bixbyite In₂O₃, nitrogen interstitial defect, charge +2, spin 1/2, about C1 symmetry, nucleus: In with 5 O at 2.11 to 2.16 Å, 3.28 Å from the atom with the most spin | r2SCAN on HSE06 geometries (remark: the isotropic part lacks core polarization) | A_iso(¹¹⁵In): 58.9 MHz | anisotropic ¹¹⁵In hyperfine interaction constant b (A∥ = a + 2b): 2.97 MHz